low-density a-SiO$_{2}$, one Ne atom, at one cell's bottleneck, in a ring of 8 Si and 8 O atoms, centred 2.29 Å from the nearest atom of the undisturbed glass, closest contact Ne to O 2.51 Å / transition-state theory on r²SCAN+rVV10 (remark: not checked against measurements; the glass is a bond-switching model; may be far too high, as there is hardly a barrier; uncertain by an order of magnitude or more; a real film may be far more permeable) / log_10 of the 25 °C dilute-gas permeability through that cell, expressed in mol s⁻¹ m⁻¹ Pa⁻¹: -15.8 / log_10 of the 200 °C dilute-gas permeability through that cell, expressed in mol s⁻¹ m⁻¹ Pa⁻¹: -14.9 / log_10 of the 400 °C dilute-gas permeability through that cell, expressed in mol s⁻¹ m⁻¹ Pa⁻¹: -14.5 / log_10 of the 900 °C dilute-gas permeability through that cell, expressed in mol s⁻¹ m⁻¹ Pa⁻¹: -14.0
fivefold-coordinated site on the α-AlF$_{3}$ (01-12) surface, reaction Al(HCOO)2* + F* → Al vacancy + AlF(HCOO)2(g) at a top Al atom (originally bonded to 5 F), 1.92 nm² cell / HSE06-D3(BJ)//r²SCAN+rVV10 (remark: not checked against measurements; a state may be metastable) / E$_{des}$ of the etch product: 5.81 eV
diamond cubic silicon, rhodium in an interstitial position, charge 0, spin 1/2, about C2v symmetry, nucleus: Rh with 10 Si at 2.41 to 2.89 Å, part of the defect and with the most spin / HSE06 (remark: sensitive to the k-mesh) / net unpaired spin inside the atomic Voronoi polyhedron: 0.487 electrons / s contribution to the site's PAW-sphere spin magnetisation: 0.001 electrons / PAW-sphere p spin population of the atom: -0.001 electrons / atomic d spin population ρ$_{d}$ (PAW sphere): 0.482 electrons
gaseous As(tBu), name: (tert-butyl)arsenic / ωB97X-D3(BJ) / E$_{ZPE}$: 3.309 eV
S substituting for Al at the Σ5 (310)[001] symmetric tilt grain boundary in CsCl-type RuAl, 1.18 solute atoms per nm² / r2SCAN (remark: not checked against measurements) / segregation energy relative to the equivalent site in bulk RuAl (negative if bound), most stable site: -0.81 eV
a Si dangling bond (backed by one Ge, one O and one Si) with added Cl near the interface of HfO2/SiO2 on Si0.5Ge0.5(001) strained to Si, 0.6 Å into the Si0.5Ge0.5 from interface 1, the upper (001) face of Si0.5Ge0.5 against SiO2 / HISS (remark: one site in one model; the site was built around H, so may be tight; a lower structure may be missing; not checked against measurements) / binding energy of Cl relative to a free Cl atom (positive if bound), charge state 0 before and after binding: 3.87 eV / energy cost of removing the bound Cl as a free atom with the Fermi energy at the valence band edge E$_{v}$ of Si$_{0.5}$Ge$_{0.5}$: 3.82 eV / E$_{b}$ vs. free Cl atom (E$_{F}$ = E$_{v}$ + E$_{g}$/2 in Si$_{0.5}$Ge$_{0.5}$, > 0 if bound): 3.87 eV / energy released on binding a free Cl atom with the Fermi level at the bottom of the Si$_{0.5}$Ge$_{0.5}$ conduction band: 3.87 eV
gaseous Ge(CH2SiMe3)Cl3, name: trichloro(trimethylsilylmethyl)germane / ωB97X-D3(BJ) / germanium–carbon distance (centre to ligand): 1.909 Å / germanium–chlorine distance (centre to ligand): 2.132 Å / smallest C–Ge–Cl bond angle: 111 deg / ∠(C–Ge–Cl)_max: 114 deg / minimum Cl-Ge-Cl angle: 106 deg / largest Cl–Ge–Cl bond angle: 107 deg
gas-phase dissociative electron attachment e⁻ + ZnEt(OH) → ZnEt + OH⁻ / B2GP-PLYP-D3(BJ)//ωB97X-D3(BJ) (remark: not checked against measurements) / 0 K thermochemical limit for the reaction: 2.56 eV
monoclinic (P21/c) HfO$_{2}$ with Zr on 50% of cation sites, the dopants filling adjacent cation planes in turn, normal to the polar phase's b axis, stress-free, Hf16Zr16O64 cell / HSE06 (remark: not checked against measurements) / mean high-frequency relative permittivity: 4.39
the reaction CH3CH2C(O)CHCHC* + O* → CH3CHC(O)CHCHC* + OH* on Rh(211) / rev-vdW-DF2 (remark: not checked against measurements) / energy change of the surface reaction, each species adsorbed on its own: -0.29 eV
polar o-phase of HfO$_{2}$ (Pca2₁), (011) film at -1% biaxial strain, uniform polarization reversal through the tetragonal structure / HSE06 on r²SCAN+rVV10 geometries / calculated energy band gap (at the transition state): 6.43 eV
gas-phase dissociative ionization e⁻ + Hf(OEt)4 → Hf(OEt)3⁺ + OEt + 2 e⁻ / ωB97M-V//ωB97X-D3(BJ) (remark: not checked against measurements; a structure keeps a stray imaginary mode) / 0 K thermochemical limit for the reaction: 10.87 eV
4H-silicon carbide, tungsten in an interstitial position, net spin 1 μB at charge +3 and 0 μB at charge +2 / r2SCAN (remark: such values missed their lab check) / emission linewidth at 0 K for electron capture by the +3 charge state: 0.33 eV
two-atom system of uncharged Si and Xe in free space, lowest electronic state found, relative to the separate atoms / scalar-relativistic LDA (remark: not checked against measurements) / pair potential V(r) at r = 2 Å: 2.929 eV / pair potential V(r) at r = 2.2 Å: 0.941 eV / pair potential V(r) at r = 2.4 Å: 0.047 eV / pair potential V(r) at r = 2.6 Å: -0.315 eV / pair potential V(r) at r = 2.8 Å: -0.421 eV
β-Si$_{3}$N$_{4}$(0001) terminated with 6.0 NH$_{2}$ and 6.0 NH groups per nm², reaction N-H* + N-SiH(NMe2)2* → (N)2SiH(NMe2)* + HNMe2 (later ligand exchange; following N-H* + SiH(NMe2)3 → N-SiH(NMe2)2* + HNMe2; the grafted Si is bonded to one NH of the surface), 1.50 nm² cell / transition-state theory on r²SCAN+rVV10 (remark: this method missed its lab check on barriers; a lower path may exist; may be largely strain) / log10 of k in 1/s for the activated step at a temperature of 100 °C: -20.4 / log10 of k in 1/s for the activated step at a temperature of 200 °C: -13.6 / log10 of k in 1/s for the activated step at a temperature of 300 °C: -9.1 / log10 of k in 1/s for the activated step at a temperature of 400 °C: -6.0
gaseous Hf(SiH3)4 / PBE0-D3(BJ) / electric dipole moment: 0.01 D / ε$_{HOMO}$: -7.34 eV / calculated HOMO-LUMO separation: 4.25 eV / E$_{ZPE}$: 241.9 kJ/mol / standard absolute molar entropy, 298 K: 523 J/(mol K) / harmonic wavenumber of the strongest infrared band: 818 cm⁻¹
single W atom on unsupported graphene with a six-carbon pore, one hexagon in size, whose 6 pore-edge atoms are substituted by N / HSE06+rVV10 on r²SCAN+rVV10 geometries (remark: the same calculation in r2SCAN+rVV10 missed its lab check) / E$_{bind}$ at the most favourable binding site, free-atom reference, positive when bound: 5.62 eV / energy at the global minimum site vs. adatom on the pristine sheet: -5.06 eV
gas-phase reaction Si(CH3)3(N(CH3)2) + Si(OCH3)(OSiH3)3 → Si(CH3)3(OCH3) + Si(OSiH3)3(N(CH3)2), second reactant: a molecular model of a methoxy group; surface modeled: silica / ωB97X-D3(BJ) / r(Si–O) for the bond formed in the first product: 1.66 Å / Mayer bond order of the first product's new silicon–oxygen bond: 1.12 / partial atomic charge (Hirshfeld) on Si in product 1: 0.43 e / distance between the newly bonded Si and N atoms in the second product: 1.69 Å / second-product Mayer bond order for the newly created Si–N bond: 1.21 / Hirshfeld charge of the reaction-site Si atom in the second product: 0.57 e
InGaZnO$_{4}$ (amorphous, quench rate = 270 K/ps), Ga atom (bonded to 4 O; 2.51 Å from the defect) at an O vacancy (charge +2; the missing O was bonded to 1 In, 1 Ga and 1 Zn; nearest metals In at 1.9 Å, Zn at 2.0 Å, Ga at 2.5 Å, Ga at 3.1 Å and Ga at 3.3 Å) / r2SCAN (remark: not checked against measurements; a learned potential made the glass; without the cell's charged background, about 0.2 eV higher per unit of positive charge; with the core hole its sign may differ) / Ga 1s binding energy shift in the initial-state approximation, relative to the Ga mean in the pristine film: 0.00 eV / Ga 1s binding energy shift in the initial-state approximation, relative to the same atom without the defect: 0.13 eV
gaseous Ru(C2H4)(CO), name: carbonyl(ethylene)ruthenium / ωB97M-V//ωB97X-D3(BJ) (remark: a ground state's spin is unsure) / weight of Ru-centered 4d orbitals in the vertical-ionization hole orbital: 90 % / weight of Ru-centered 5s orbitals in the vertical-ionization hole orbital: 4 % / r.m.s. radius of the orbital that loses an electron on vertical ionisation: 1.2 Å
aqueous cleavage of the Si-Si bond of Si(OSiH3)(SiH3)2-SiH3 (a cluster model of silicon under its native oxide) by water, 3 further explicit waters, in pure water, associative path / r²SCAN-D4/SMD//B3LYP-D4 (remark: this method missed its lab check; in ωB97M-V/SMD it lies below a neighboring minimum, so is no barrier from that side) / Gibbs free energy of TS3 (3 H transfers) relative to the separated reactants at 25 °C: 81.5 kJ/mol
substitutional N on the O site in amorphous In-Zn-O (In:Zn = 2:1), at an O site originally bonded to Zn at 1.90 Å, In at 2.05 Å, In at 2.08 Å, Fermi level at the conduction band minimum, against ½N2 and ½O2 / r2SCAN (remark: a learned potential made the glass; not checked against measurements, and a related check on crystals missed; one site in one model; includes a lasting rearrangement of the glass) / defect formation energy E^f[X^q] for q = -1: 3.97 eV
hydrogenated amorphous silicon, with 10% H (modelled as H12Si108), reaction Si-Si + H2 → Si-H + H-Si of one molecule with one Si-Si bond, at one 2.36 Å bond picked as typical, with the attacked Si bonded to 4 Si, and the leaving Si to 4 Si at angles of 88°, 102° and 111° to the bond, with the molecule beside it, before it reacts / r²SCAN+rVV10 (remark: a learned potential made the glass) / attacked silicon to leaving silicon distance: 2.37 Å / distance of the molecule's attacking hydrogen atom from the attacked silicon atom: 3.24 Å / interatomic distance between the reacting molecule's attacking H and the migrating H: 0.76 Å / Si···H distance (leaving atom to transferred atom): 3.39 Å
bcc W(110)/4-atomic-layer hcp Ti(0001)/bcc W(110) sandwich, listed from the bottom up, matched at 15:14:15 surface cells, strained by up to 1.3%, close-packed rows parallel / r2SCAN (remark: an idealized interface) / interfacial separation between Ti and the overlying W: 2.29 Å / smallest Ti–W nearest-neighbor distance at the interface with the upper W: 2.68 Å